amorphous InGaZnO4 cooled from the melt at 270 K/ps, Ga atom (neighbours O at 1.86, 1.90 and 1.91 Å; H at 1.67 and 2.05 Å; nearest metal Zn at 3.17 Å; 1.67 Å from the defect) at an O vacancy holding two H (charge 0; as two H on metals; the missing O was bonded to 1 In, 1 Ga and 2 Zn; nearest metals Ga at 1.8 Å, Zn at 2.0 Å, In at 2.2 Å, Zn at 2.3 Å and In at 3.6 Å) / HSE06 ΔSCF on r²SCAN geometries (remark: not checked against measurements; a learned potential made the glass) / core-electron binding energy shift ΔCEBE of Ga 2p from the Ga mean in the defect-free film: 0.39 eV